Calculated properties

| Compound | Space group | Functional | Remark | Energy relative to the composition-weighted average of Nb₄Mo₃Fe and Nb₄Mo₃Ni in their Pmmm forms [meV per atom] |
|---|---|---|---|---|
| Nb8Mo6FeNi | Fmmm | DFT (r2SCAN) | doubtful: it includes the strain energy of another functional's geometry | 12.69 |